Simulation summary

bare amorphous HfO2, methoxo(methyl)bis(methylcyclopentadienyl)hafnium adsorbed, 1.19 nm² cell
functional: transition-state theory on r2SCAN+rVV10
remark: crowded by its periodic images; one patch of a glass that a learned potential made; the adsorbed molecule has a nearly broken bond
Arrhenius activation energy of molecular desorption (250 °C): 2.77 eV
log10 of the prefactor of molecular desorption in s⁻¹ (250 °C): 20.4
log10 of the rate constant of molecular desorption in s⁻¹ (150 °C): -12.6
log10 of the rate constant of molecular desorption in s⁻¹ (250 °C): -6.3
log10 of the rate constant of molecular desorption in s⁻¹ (350 °C): -2.0
log10 of the rate constant of molecular desorption in s⁻¹ (450 °C): 1.0

clean W(110), WCl5 adsorbed on a full inhibitor layer of aniline (bound by aniline → C6H6N* + ½ H2; 2.7 per nm²), less one molecule per cell,, slab cell with a surface area of 1.48 nm²
functional: optB88-vdW//r2SCAN+rVV10
remark: not checked against measurements
molecular adsorption energy (negative if bound): -4.54 eV

clean Cu(111), reaction Rh(acac)3 → C15H20O6Rh* + H* (by C-H scission; Rh(acac)3 = tris(acetylacetonato)rhodium), slab cell with a surface area of 1.48 nm²
functional: rev-vdW-DF2//r2SCAN+rVV10
remark: not checked against measurements
reaction energy (from the separated reactants to the adsorbed products): -0.31 eV

amorphous SiO2 surface with an OH density of 4.1 nm⁻², reaction O-[C3H9Si]* + TiI4 → O-TiI3* + [C3H9Si]I at a full inhibitor layer of (dimethylamino)trimethylsilane (bound by SiMe3(NMe2) + H* → SiC3H9* + C2H7N; 2.8 per nm²), less one molecule per cell,, 1.45 nm² slab cell, gas phase at 10 Pa
functional: transition-state theory on ωB97M-V//r2SCAN+rVV10
remark: not checked against measurements; one patch of a glass that a learned potential made; the slab has a lower form; with estimated vibrations
log10 of the net rate per site in s⁻¹, ignoring competing reactions (250 °C): -12.8
log10 of the net rate per site in s⁻¹, ignoring competing reactions (400 °C): -10.1
log10 of the net rate per site in s⁻¹, ignoring competing reactions (550 °C): -8.4

non-crystalline RuO2 skin on Ru(0001) carrying 3.8 OH groups per nm² (native oxide of ruthenium, modelled), reaction HfCp(OMe)3 → Hf(OMe)3* + C5H5* (HfCp(OMe)3 = (cyclopentadienyl)trimethoxohafnium), 1.57 nm² slab cell, gas phase at 10 Pa
functional: transition-state theory on rev-vdW-DF2//r2SCAN+rVV10
remark: this method missed its lab check on sticking probabilities; a lower path may exist; includes a change of the surface's moments; includes a rearrangement of the surface; its electronic state is in doubt; one patch of a glass that a learned potential made; the product can fall back, so it assumes a further step that takes 1 s; with estimated vibrations
log10 of the net rate per site in s⁻¹, ignoring competing reactions (150 °C): -5.5
log10 of the net rate per site in s⁻¹, ignoring competing reactions (250 °C): -3.1
log10 of the net rate per site in s⁻¹, ignoring competing reactions (350 °C): -4.2
log10 of the net rate per site in s⁻¹, ignoring competing reactions (450 °C): -6.2

Si0.5Ge0.5(100), with OH on each dimer's Si and H on its Ge, on alternate sides of the row, reaction Ge-H* + Hf(NMe2)4 → Ge-Hf(NMe2)3* + HNMe2 (Hf(NMe2)4 = tetrakis(dimethylamido)hafnium), 1.22 nm² cell
functional: optB88-vdW//r2SCAN+rVV10
remark: r2SCAN+rVV10 missed its lab check on barriers; one random arrangement of the alloy
activation barrier (from the adsorbed state): 0.49 eV
transition-state energy (relative to the separated reactants): -0.69 eV

bare TiN(100) slab, reaction C12H28NSi* + H2 → SiMe2(nOct)(NMe2) + H* at a full inhibitor layer of (dimethylamino)dimethyl(octyl)silane (bound by SiMe2(nOct)(NMe2) → SiC12H28N* + ½ H2; 1.1 per nm²), 1.78 nm² slab cell, gas phase at 10 Pa
functional: transition-state theory on r2SCAN+rVV10
remark: this method missed its lab check on layers' densities and losses; crowded by its periodic images; the reference surface relaxed to a lower form
log10 of the net rate per site in s⁻¹, ignoring competing reactions (150 °C): -10.2
log10 of the net rate per site in s⁻¹, ignoring competing reactions (250 °C): -6.3
log10 of the net rate per site in s⁻¹, ignoring competing reactions (350 °C): -3.7
log10 of the net rate per site in s⁻¹, ignoring competing reactions (450 °C): -2.3

Ru(0001), with a quarter layer of O in hcp hollows (2×2), reaction [C4H9S]* + Ru(EtCp)2 → EtCp* + [C4H9S]Ru(EtCp) (Ru(EtCp)2 = bis(ethylcyclopentadienyl)ruthenium) at a full inhibitor layer of butanethiol (bound by BuSH → C4H9S* + ½ H2; 5.7 per nm²), less one molecule per cell,, 1.76 nm² cell, gas at 10 Pa
functional: transition-state theory on rev-vdW-DF2//r2SCAN+rVV10
remark: not checked against measurements; an inhibitor lifts off the surface, over an unknown barrier; from a constrained structure, not a true saddle; the reference layer relaxed to a lower form; with estimated vibrations
log10 of the rate constant of the reaction from the adsorbed state in s⁻¹ (250 °C): -35.2

β-Si3N4(0001) with 6.0 OH and 6.0 NH per nm², carrying the product of O-H* + Mo(MeCp)(CO)2(NO) → O-Mo(CO)2(NO)* + MeCpH, reaction Mo(CO)2(NO)* + H2 → MoH(CO)2(NO)* + H* (with that H on an atom that held the fragment), 1.50 nm² slab cell, gas phase at 10 Pa
functional: transition-state theory on HSE06-D3(BJ)//r2SCAN+rVV10
remark: not checked against measurements; the precursor's own reaction is doubtful; the slab has a lower form; with estimated vibrations
log10 of the rate constant of the reaction from the adsorbed state in s⁻¹ (250 °C): 2.9

Si(100)-(2×1) with two Cl per dimer, one on each dimer atom, reaction Cl* + MoOCl4 → MoOCl5* (bound by one of its O in the place of that Cl), 1.18 nm² slab cell, gas phase at 10 Pa
functional: transition-state theory on optB88-vdW//r2SCAN+rVV10
remark: r2SCAN+rVV10 missed its lab check on sticking probabilities; with estimated vibrations
log10 of the rate constant of the reaction from the adsorbed state in s⁻¹ (250 °C): 2.6

amorphous Al2O3 surface with an OH density of 7.2 nm⁻², reaction O-H* + MoCl5 → O-MoCl4* + HCl at a full inhibitor layer of octylphosphonic acid (bound by OctPO3H2 → OctPO3H2*; 4.5 per nm²), 1.11 nm² slab cell, gas phase at 10 Pa
functional: transition-state theory on optB88-vdW//r2SCAN+rVV10
remark: not checked against measurements; from a constrained structure, not a true saddle; one patch of a glass that a learned potential made; the reference layer relaxed to a lower form; the slab has a lower form; with estimated vibrations
log10 of the rate constant of the reaction from the adsorbed state in s⁻¹ (400 °C): -28.5

native oxide of molybdenum, modeled as amorphous MoO3 with 4.1 OH per nm², reaction Ru(EtCp)2 → C14H17Ru* + H* (by C-H scission, and then H2O leaves to the gas; Ru(EtCp)2 = bis(ethylcyclopentadienyl)ruthenium) at a full inhibitor layer of (dimethylamino)trimethylsilane (bound by SiMe3(NMe2) + H* → SiC3H9* + C2H7N; 2.7 per nm²), 1.46 nm² slab cell, gas phase at 10 Pa
functional: transition-state theory on rev-vdW-DF2//r2SCAN+rVV10
remark: not checked against measurements; one patch of a glass that a learned potential made; with estimated vibrations
Arrhenius activation energy of desorption of the gaseous product (250 °C): 0.71 eV
log10 of the rate constant of desorption of the gaseous product in s⁻¹ (250 °C): 5.8